When Rb2PtO2 (I4/mmm) is calculated with r2SCAN, the hole mass (in the ab plane) is 10 m_e and the hole mass (along c) is 10 m_e.

When K2LiCuCl6 (P21/c) is calculated with r2SCAN+rVV10, the hole mass (at 10° from the normal to the bc plane) is 1.7 m_e, the hole mass (along b) is 4.2 m_e and the hole mass (at 10° from c) is 6.1 m_e.

When AcH2I (P-3m1) is calculated with r2SCAN+rVV10, the hole mass (in the ab plane) is 1.1 m_e and the hole mass (along c) is 28 m_e.

We ran r2SCAN+U on ThU4O10 (C2) and found that its hole mass (along b) is 4.5 m_e and its hole mass (along c) is 4.6 m_e.

We ran r2SCAN+U on Ca2CoNbO6 (P21/c) and found that its hole mass (at 3° from c) is 4.4 m_e, its hole mass (along b) is 4.5 m_e and its hole mass (at 3° from the normal to the bc plane) is 5.2 m_e.

When C11H10N4O3S2 (P-1) is calculated with r2SCAN+rVV10, the hole mass (at 16° from a) is 5.2 m_e and the hole mass (at 21° from [110]) is 18 m_e.

When MnVBr4 (P2/m) is calculated with r2SCAN+U+rVV10, the hole mass (at 15° from the normal to the bc plane) is 5.1 m_e, the hole mass (at 15° from c) is 6.9 m_e and the hole mass (along b) is 15 m_e.

When SrMnO3 (C2/m) is calculated with r2SCAN+U, the hole mass (along b) is 2.2 m_e, the hole mass (at 16° from [10−1]) is 3.2 m_e and the hole mass (at 21° from [101]) is 10 m_e.

When Sr2YCoO6 (I4/mmm) is calculated with r2SCAN+U, the hole mass (in the ab plane) is 1.2 m_e.

We ran r2SCAN+rVV10 on AuBO3 (P21/c) and found that its hole mass (at 3° from c) is 2.8 m_e, its hole mass (along b) is 3.0 m_e and its hole mass (at 3° from the normal to the bc plane) is 7.3 m_e.

We ran r2SCAN+rVV10 on Rb2ZnSnSe4 (I-42m) and found that its hole mass (in the ab plane) is 1.0 m_e and its hole mass (along c) is 1.2 m_e.

When Rb2Na2ThTe4 (C2/m) is calculated with r2SCAN+rVV10, the hole mass (along b) is 0.50 m_e, the hole mass (at 9° from a) is 3.1 m_e and the hole mass (at 9° from the normal to the ab plane) is 13 m_e.

We ran r2SCAN+rVV10 on KCmSe2 (R-3m) and found that its hole mass (in the ab plane) is 0.71 m_e and its hole mass (along c) is 3.3 m_e.

We ran r2SCAN on Cs3Y(PO4)2 (P21) and found that its hole mass (along b) is 35 m_e.

We ran r2SCAN+rVV10 on C6H7Cl2N (P-1) and found that its hole mass (at 22° from [11−1]) is 3.7 m_e and its hole mass (at 10° from [1−11]) is 29 m_e.

When tavorite-type V(PO4)F is calculated with r2SCAN+U, the hole mass (at 30° from the normal to the bc plane) is 16 m_e.